First-principles data

* LiCuVF7 [P-1]: r2SCAN+U ρ 3.76 g/cm^3, energy relative to the most stable decomposition products 26 meV atom⁻¹
* lithium titanium chloride (Li2TiCl5) [P2/m]: r2SCAN ρ 2.37 g/cm^3, energy relative to the most stable decomposition products 43 meV atom⁻¹, cohesive energy E_c 3.74 eV/atom
* Cs3Mo5S10Cl3 [P21]: r2SCAN+rVV10 ρ 3.83 g/cm^3, energy relative to the most stable decomposition products 63 meV atom⁻¹, cohesive energy E_c 4.51 eV/atom
* AcPtSb [P213]: r2SCAN+rVV10 ρ 10.49 g/cm^3, cohesive energy E_c 5.44 eV/atom, electronic DOS g(E_F) 0.008 per eV per atom
* Bi2WO6 [Aea2]: r2SCAN+rVV10 ρ 9.45 g/cm^3, energy relative to the most stable decomposition products -49 meV atom⁻¹, cohesive energy E_c 5.30 eV/atom [observed: Bi2WO6 (Pca21): density = 9.5 g/cm³]
* gallium orthoarsenate (GaAsO4) [I41md]: r2SCAN ρ 6.05 g/cm^3, energy relative to the most stable decomposition products 54 meV atom⁻¹, cohesive energy E_c 4.44 eV/atom [observed: GaAsO4 (hexagonal, P3121): density = 4.2 g/cm³]
* rubidium ruthenium oxide (RbRuO4) [I41/a]: r2SCAN ρ 3.71 g/cm^3, energy relative to the most stable decomposition products -18 meV atom⁻¹, cohesive energy E_c 4.29 eV/atom
* copper molybdenum oxide (Cu2MoO4) [I41/amd]: r2SCAN ρ 0.88 g/cm^3, energy relative to the most stable decomposition products 166 meV atom⁻¹, cohesive energy E_c 4.79 eV/atom
* antiperovskite Ca3PN [Pnma]: r2SCAN ρ 2.63 g/cm^3, energy relative to the most stable decomposition products -104 meV atom⁻¹, cohesive energy E_c 4.13 eV/atom
* cobalt iron gallium oxide (CoFe4GaO8) [P21]: r2SCAN+U ρ 5.37 g/cm^3, energy relative to the most stable decomposition products 7 meV atom⁻¹
* WFe2 intermetallic [P63/mmc]: PBE ρ 13.37 g/cm^3, energy relative to the most stable decomposition products -13 meV atom⁻¹, cohesive energy E_c 6.11 eV/atom, electronic DOS g(E_F) 0.91 per eV per atom
* CsC7P [C2/m]: r2SCAN+rVV10 ρ 3.06 g/cm^3, energy relative to the most stable decomposition products 103 meV atom⁻¹, cohesive energy E_c 6.52 eV/atom, electronic DOS g(E_F) 0.03 per eV per atom
* lanthanum manganese silicide (LaMnSi3) [I4mm]: r2SCAN ρ 5.12 g/cm^3, energy relative to the most stable decomposition products 145 meV atom⁻¹, cohesive energy E_c 4.64 eV/atom, electronic DOS g(E_F) 0.56 per eV per atom
* cesium palladium thorium chloride (CsPdThCl7) [Pm]: r2SCAN+rVV10 ρ 3.99 g/cm^3, energy relative to the most stable decomposition products 68 meV atom⁻¹, cohesive energy E_c 4.03 eV/atom
* lanthanum platinum antimonide (LaPtSb) [P63/mmc]: r2SCAN ρ 9.85 g/cm^3, energy relative to the most stable decomposition products -93 meV atom⁻¹, electronic DOS g(E_F) 0.26 per eV per atom
* magnesium superoxide (Mg(O2)2) [I41/a]: r2SCAN ρ 1.55 g/cm^3, energy relative to the most stable decomposition products 425 meV atom⁻¹, cohesive energy E_c 3.40 eV/atom
* Cs4SrSb2 [R-3m]: PBE ρ 3.12 g/cm^3, energy relative to the most stable decomposition products 177 meV atom⁻¹, cohesive energy E_c 1.79 eV/atom, electronic DOS g(E_F) 0.19 per eV per atom
* TmPdGe [Pnma]: PBE ρ 10.06 g/cm^3, energy relative to the most stable decomposition products 12 meV atom⁻¹, electronic DOS g(E_F) 0.45 per eV per atom
* NaAgBi intermetallic [P-6m2]: r2SCAN+rVV10 ρ 7.66 g/cm^3, energy relative to the most stable decomposition products 57 meV atom⁻¹, cohesive energy E_c 2.48 eV/atom, electronic DOS g(E_F) 0.19 per eV per atom
* potassium vanadium fluoride (KV2F6) [P4/mmm]: PBEsol ρ 3.37 g/cm^3, electronic DOS g(E_F) 0.48 per eV per atom
* AgMnF3 [I4/mcm]: r2SCAN+U ρ 5.43 g/cm^3
* KAgSe [I4/mmm]: PBE ρ 3.19 g/cm^3, energy relative to the most stable decomposition products 24 meV atom⁻¹, cohesive energy E_c 2.69 eV/atom [observed: KAgSe (PbFCl type, P4/nmm): density = 4.84 g/cm³ (X-ray density, X-ray diffraction)]
* lithium magnesium tin sulfide (Li2MgSnS4) [P21/c]: r2SCAN ρ 2.57 g/cm^3, energy relative to the most stable decomposition products 28 meV atom⁻¹, cohesive energy E_c 3.69 eV/atom
* hafnium ruthenium osmium silicide (HfRuOsSi) [F-43m]: r2SCAN ρ 14.08 g/cm^3, energy relative to the most stable decomposition products 77 meV atom⁻¹, cohesive energy E_c 7.05 eV/atom